DFT results

| crystal | space group | theory | electronic DOS in a window of about ±0.2 eV centered on the Fermi energy [states/eV per atom] |
|---|---|---|---|
| TaSeS | R-3m | rMS-RPBEl | 0.547 |